Within ωB97X-D3(BJ), the gas-phase reaction SiCl(CH3)3 + cyclo[OSiH2OSiH2OSiH2] → Si(CH3)3(OSiH2OSiH2OSiH2Cl) (second reactant: a molecular model of a siloxane ring of three Si; surface modeled: silica) is found to have a Hirshfeld charge on the less positive Si at the reaction site in the product of 0.43 e and a Hirshfeld charge on the more positive Si at the reaction site in the product of 0.45 e.